DFT results

formula; space group; method; remark; lowest zone-center optical phonon frequency (negative if imaginary) [cm⁻¹]
RbYOSe; Pmm2; MACE-MPA-0 (machine-learned potential); doubtful: it relaxed to a cell whose proportions differ from the given one's by over 8%; 27.26